Calculated properties

| Crystal | Symmetry | Case | Method | Remark | Result |
|---|---|---|---|---|---|
| Zr(C2H5)F3* + H* → ZrF3* + C2H6* step on Al-terminated ZrAl3(110) with the D0₂₃ structure | - | - | optB88-vdW//rev-vdW-DF2 | this method puts whole depositions too far uphill | reaction energy E_rxn, non-interacting separate adsorbates 0.36 eV |
| CH3NH2(ads) → CH2NH2(ads) + H(ads) on Si-terminated Mo5Si3(110) | - | - | RPBE//rev-vdW-DF2 | - | intrinsic activation energy of the surface step, from the adsorbed reactant 1.10 eV; TS energy vs. gas-phase reactant 0.69 eV |
| 2H-MoTe2 | P63/mmc | interstitial Co | G0W0@r²SCAN + r²SCAN+rVV10 relaxation energies | a lower state may be missing; less sure for a partly filled d or f shell; not converged with the cell's size; not checked against measurements | transition level ε(0/-1) measured from the VBM 0.70 eV |
| low-cristobalite SiO2(101) (single-silanol coverage: 4.9 nm⁻²) | - | band of the O-H stretch of hydrogen-bonded OH bonded to Si (one mode per cell) at the reacting site before the step O-MoOCl3* + NH3 → O-MoOCl2(NH2)* + HCl (earlier: MoOCl4 binds at O-H and loses Cl as HCl), A_cell = 1.6 nm² | rev-vdW-DF2 | not checked against measurements | I_IR per cell (E ⊥ surface) 130 km/mol |
| amorphous Ga-Zn oxide (Ga:Zn = 5:1) | - | O atom (bonded to 3 Ga; 3.57 Å from the defect) at interstitial H (charge +1; as a hydroxyl; nearest metals Ga at 2.3 Å, Zn at 2.3 Å, Ga at 2.7 Å, Ga at 3.0 Å and Ga at 3.6 Å) | LAK on r²SCAN geometries | such values missed their lab check; a learned potential made the glass | ¹⁷O quadrupole coupling constant (C_Q) 5.24 MHz |
| hafnium adatom on iridium (111) | - | - | transition-state theory on RPBE with r²SCAN+rVV10's prefactor | the same calculation in r2SCAN+rVV10 missed its lab check on barriers | hopping rate per path in the easiest direction at 25 °C 120000 s⁻¹; hopping rate per path in the easiest direction at 100 °C 3.3e+06 s⁻¹; hopping rate per path in the easiest direction at 250 °C 1.5e+08 s⁻¹; hopping rate per path in the easiest direction at 400 °C 1.3e+09 s⁻¹ |
| HZO (HfZrO4) | No. 65 | Rh-on-Hf substitution (Rh_Hf) | r²SCAN with HSE06 band edges | less sure for a partly filled d or f shell; an unsure finite-size correction; the host's gap may be too narrow | transition level ε(-3/-5) measured from the VBM 4.68 eV; transition level ε(-3/-5) measured down from the CBM 0.62 eV |
| amorphous indium-zinc oxide (1:2 In:Zn) | - | O atom (bonded to 1 In and 3 Zn at 1.95 to 2.15 Å), quenched structure 6, no defects | HSE06 on r²SCAN geometries | such values missed their lab check; a learned potential made the glass | ¹⁷O quadrupole coupling constant (C_Q) -2.45 MHz |
| TiAlN2 | I41/amd | S migration by the interstitial mechanism, at rest S takes a site of N and pushes that atom out | RPBE on rescaled r²SCAN geometries | not checked against measurements; the small cell strains the interstitial, raising its energy; the small cell strains the saddle, raising its energy; a lower path may have been missed; by separate channels that join only at a higher energy | energy barrier to diffusion parallel to the (001) plane uncorrected for zero-point vibrations 3.19 eV; migration energy E_m within the (001) plane including r2SCAN ZPE 3.19 eV |
| the reaction SiH3CH3* → CH3* + SiH3* on Ni/Si-terminated NiSi(010) (axes b < a < c) | - | - | r²SCAN+rVV10//rev-vdW-DF2 | not checked against measurements; a pose with a barely broken bond is lower | reaction energy E_rxn, non-interacting separate adsorbates -0.59 eV |
| tetragonal strontium titanate | No. 140 | Al-on-Ti substitution next to interstitial H (Al_Ti–H_i), charge +1, spin 1/2, about C1 symmetry, nucleus: H with 1 O at 0.97 Å and 2 Sr at 2.44 to 2.46 Å, part of the defect, 2.55 Å from the atom with the most spin | HSE06 | some of the distortion may be the host's own | ¹H principal hyperfine coupling constant (smallest in magnitude) -1.09 MHz; median-magnitude eigenvalue of A(¹H) -6.42 MHz; ¹H A-tensor principal component of greatest magnitude 9.97 MHz |
| homogeneous gas-phase ligand metathesis RhF6 + SiH3N(CH3)2 → Rh(N(CH3)2)F5 + SiH3F | - | - | transition-state theory with Eckart tunneling on ωB97M-V//ωB97X-D3(BJ) | not checked against measurements; in ωB97M-V at 300 °C it's limited by collisions, so only an upper bound; needs a change of spin, so may be far slower; overstated, as the saddle lies below the reactants; a path in another spin may be far faster | decadic logarithm of the per-collision reaction probability at 100 °C, quartet pathway, high-pressure limit 0.0; decadic logarithm of the per-collision reaction probability at 200 °C, quartet pathway, high-pressure limit 0.0; decadic logarithm of the per-collision reaction probability at 300 °C, quartet pathway, high-pressure limit 0.0; decadic logarithm of the per-collision reaction probability at 400 °C, quartet pathway, high-pressure limit 0.0 |
| clean anatase TiO2 (101) slab | - | reaction Ti(dmae)2* + Hdmae(g) → Ti(dmae)3* + H* (on O) (dmae = 2-dimethylaminoethoxide) at a top Ti atom (originally bonded to 5 O), A = 1.55 nm² per surface cell | HSE06-D3(BJ)//r²SCAN+rVV10 | not checked against measurements; a state may be metastable; crowded by its periodic images | reaction energy of the ligand's uptake -0.40 eV |
| Mo3Si | Pm-3n | Nb migration by the vacancy mechanism, on Mo's site, paired with a vacancy of Mo | optB86b-vdW on r²SCAN geometries | not checked against measurements; activation energies built on it missed their lab check | migration barrier E_m (∥ [100]) 3.17 eV; upper limit on the migration energy for diffusion in all three dimensions 3.29 eV; energy of the highest solute–vacancy exchange transition state above the lowest-energy solute–vacancy pair 0.70 eV |
| surface-hydroxylated bixbyite-structured In2O3(111) bearing 3.4 bridge-bonded OH per nm² | - | N atom (in NH2; bonded to 2 H, and to 2 In of the surface) of the adsorbed product of the step OH* + NH3 → NH2* + H2O, surface coverage 0.56 nm⁻² | r²SCAN on r²SCAN+rVV10 geometries | the product may have lower forms | Q_Bader of N (ground state) -1.32 e; Bader charge on N in the core-hole state, including the charge of the hole -1.25 e; extra electrons in the adsorbate's Bader volumes with the core hole relative to the ground state (overestimate of charge transfer) 0.37 |
| wurtzite GaN | P63mc | Nb on Ga's site, in its lowest form at each charge | HSEsol | not checked against measurements | lowest principal value of the force dipole tensor at defect charge q = 0 (positive when it dilates the crystal) 4.3 eV; second-largest principal component of the elastic dipole tensor for charge state 0 (positive if the defect expands the lattice) 10.6 eV; highest principal component of the elastic dipole tensor, P_max (charge state 0, positive for expansion of the host) 10.6 eV |